Computed values

Zn4Cd3S3Te4 in R3m
functional: HSE
theoretical band-gap energy: 0.78 eV